Computed values

Formula	Symmetry	System	Theory	Remark	Result
ordered Sr3Hg2Sn1.5Ge0.5	C2, #5	-	PET-MAD-S 1.6 (machine-learned potential)	-	shear modulus (Hill average) 20.83 GPa; Young's modulus (Hill average) 52.26 GPa; highest zone-centre vibration of the computed cell 154.1 cm⁻¹; energy of mixing from Sr3Hg2Sn2 and Sr3Hg2Ge2 in the Immm structure 4.961 meV/atom; Poisson's ratio (Hill average) 0.255; longitudinal speed of sound in a polycrystal 3.113 km/s
ordered Cd0.25Zn0.75S0.75Se0.25	Pma2, #28	neutral Zn monovacancy (V_Zn) (next to 2 S and 2 Se), 32-atom cell	r2SCAN+rVV10	doubtful: the moment doesn't fit the electron count, so bands are partly filled on this k-mesh	net spin moment of the cell 0.889 μB; largest spin moment on one atom 0.171 μB
Pt-Ni-Cu-Al compound PtNi3CuAl3	P4mm, #99	Fe dopant on a Pt site (Fe_Pt), 1 in 4	DFT-HSE06	-	substitution energy 1.65 eV
SiAs	-	neutral Si vacancy (site 2 of 3) in a sheet, 36-atom cell	mBEEF	-	ionization energy 5.45 eV
CuCd2InS4 (copper cadmium indium sulfide)	I-42m, #121	(100) face, 5.6 Å film	DFT-r2SCAN	-	mean distance to the nearest neighbour 2.386 Å; distance between the film's outermost nuclei 5.527 Å; shortest distance between two atoms 2.141 Å
GaHf4GeC2(11-20) surface	P-6m2, #187	4.9 Å film	HISS	-	calculated band gap 0.00 eV
orthorhombic ZnSiN2	Pna21, #33	Ta dopant on a Zn site (Ta_Zn), 1 in 8	DFT-PBEsol	doubtful	calculated widest gap near the Fermi level 2.961 eV
ordered Si1.5Ge0.5C	Pmn21, #31	neutral Si on the Ge site (Si_Ge), 24-atom cell, from the pure elements	r2SCAN-L	doubtful: it includes the strain energy of another functional's geometry	defect formation energy -0.19 eV